{"formula": "Si: the Si(001) surface with 1 B and 3 Ge added, and 1 Si removed, structure 3bf235", "xc": "PBEsol", "relative energy (starting structure = 0) [eV]": -2.05}
{"formula": "HfO2: monoclinic HfO2 with 1 F and 2 H added, and 1 O removed, in charge state +1, structure dd9aef", "xc": "PBEsol", "relative energy (starting structure = 0) [eV]": 0.26}
{"formula": "SiO2: α-quartz with 1 O, 1 P and 3 H added, and 1 Si removed, in charge state +1, structure d230e4", "xc": "PBEsol", "relative energy (starting structure = 0) [eV]": -1.61}